cupric telluride (space group P-3m1)
functional: anisotropic Eliashberg theory in PBEsol
Tc (aniso. Eliashberg): 0.4 K

TiNiBa2O6 (space group P-3m1)
functional: r2SCAN+rVV10
D_calc: 5.78 g/cc
energy relative to the most stable decomposition products: 76 meV atom⁻¹
cohesive energy: 5.82 eV/atom

CuNa2As (space group Cmcm)
functional: r2SCAN+rVV10
D_calc: 3.76 g/cc
energy relative to the most stable decomposition products: -28 meV atom⁻¹
cohesive energy: 2.81 eV/atom

SnLiBr3 (space group P63)
functional: r2SCAN+rVV10
D_calc: 4.21 g/cc
energy relative to the most stable decomposition products: 42 meV atom⁻¹
cohesive energy: 3.06 eV/atom

PbTl5CaH (space group P4/nmm)
functional: r2SCAN+rVV10
intraband plasma frequency maximised over crystal directions: 5.58 eV
difference between the maximum and minimum plasma frequencies: 4.18 eV

AuCsBr2Cl (space group I4/mmm)
functional: HSE
calculated VBM–CBM gap: 0.8 eV

bulk Janus 2H-molybdenum sulfoselenide
functional: r2SCAN+D4, averaged at 300 K
average hole effective mass: 0.85 m_e

AuAgSb2 (space group P-3m1)
functional: r²SCAN
D_calc: 9.54 g/cc
DOS at EF: 0.438 per eV per atom

OsMn (space group Pm-3m)
functional: r²SCAN
mean atomic volume: 13 A^3/atom

Cu2PtNiSr4 (space group P-6m2)
functional: linear response in r2SCAN
e-ph coupling parameter λ from the r²SCAN meta-GGA: 0.19

RaB2S4 (space group I4/m), temperature: 300
functional: Boltzmann equation in PET-MAD, on a structure that the potential relaxed and DFT didn't
off-diagonal share of the lattice thermal conductivity at 300 K in an MLIP-based BTE calculation: 8 %
MLIP-BTE ratio of four-phonon to total scattering for heat-conducting modes at T = 300 K: 18 %
phonon mean free path at 50% cumulative lattice thermal conductivity at 300 K (BTE, machine-learning potential): 10.5 nm

AlGaSb2 (space group R3m), start: r²SCAN
functional: G0W0@r2SCAN
G0W0-corrected r2SCAN minimum direct band gap: 1.20 eV
difference between the direct and fundamental band gaps (G0W0 from r2SCAN): 0.00 eV